Computed values

formula	symmetry	method	remark	formation energy per atom [eV per atom]
Cu4TlIn3Te8	C2	PBEsol	-	-0.2
ordered Ta0.5Nb0.5	R-3m	HSE06	-	0.1
YLuBiSbO8	C2	HSE06	-	-2.2
MgBeHg4S6	Cm	LDA	-	-0.6
TiV4Pt5	P4/mmm	r2SCAN+SOC	doubtful: it includes the strain energy of another functional's geometry	-0.7
Mg4Hg4SeSTe6	Cm	r2SCAN+rVV10	doubtful: it includes the strain energy of another functional's geometry	-0.6
AgMn2AsTe4	I-42m	TM	not the ground state; doubtful: it includes the strain energy of another functional's geometry	0.1
Rb2PdBrCl2I	Amm2	PBEsol	-	-1.3
CaY3Zr2N6	C2/m	r²SCAN	-	-1.9
NbCoTe2	P3m1	LAK	doubtful: it includes the strain energy of another functional's geometry	-0.3
NbPtCuNi3	R3m	SevenNet-0 (machine-learned potential)	-	-0.3
Ca3MgGe8O20	Pm	SevenNet-0 (machine-learned potential)	-	-2.1